Computed values

Compound	Space group	Theory	Remark	Highest phonon wavenumber at q = 0 (without LO–TO splitting) [cm⁻¹]
K2MoO3S	C2/m	r2SCAN	without LO-TO splitting	902
Br2NbSe2	C2/m	r²SCAN+rVV10	without LO-TO splitting	347
GeS (germanium monosulfide)	P63mc	r²SCAN+rVV10	without LO-TO splitting	378
CaGeSn2Te4	P2/m	r²SCAN+rVV10	has imaginary modes; without LO-TO splitting	192
YMgAl	P-62m	r2SCAN	without LO-TO splitting	307
Cu3F3O4P	R3	r2SCAN	without LO-TO splitting	1034
GeSe3Si	C2/m	r²SCAN+rVV10	without LO-TO splitting	492
Ag2GaInSe4	I-4	r²SCAN+rVV10	without LO-TO splitting	241
Cd3Cl10Rb4	I4/mmm	r²SCAN+rVV10	has imaginary modes; without LO-TO splitting	269
SrSO3 (strontium sulfite)	P21/m	r2SCAN	without LO-TO splitting	977
BiMgMnO6	P-1	r2SCAN	without LO-TO splitting	663
CrF5Rb2	Pnma	r²SCAN+U	without LO-TO splitting	596